DFT results

According to ωB97M-V//ωB97X-D3(BJ), gaseous Ti(CH2tBu)Cl3 (name: trichloro(neopentyl)titanium) has a ΔE_relax (anion, neutral geometry → anion geometry) of -0.51 eV. According to ωB97M-V//ωB97X-D3(BJ), gaseous SiCpH2 (name: (cyclopentadienyl)dihydridosilicon) has a ΔE_relax (anion, neutral geometry → anion geometry) of -0.67 eV. According to ωB97M-V//ωB97X-D3(BJ), gaseous Mo(NH3) (name: amminemolybdenum) (remark: a ground state's spin is unsure) has an E⁻(R_anion) − E⁻(R_neutral) for an anion made of weakly interacting fragments of -0.26 eV.